According to PBEsol, CaZnO2 (space group Pmmn) (+1.2% biaxial strain in the (001) plane) has a cell parameter a of 3.211 Å, a cell parameter along the b axis of 4.706 Å, a lattice constant c of 6.233 Å, a mass per unit volume of 4.847 g/cc, a mean nearest-neighbor separation of 2.174 Å and a smallest first-neighbour distance of zinc of 2.106 Å.
At the r2SCAN level, RhRuZr6 (space group No. 139) shows an incompressibility of 122 GPa.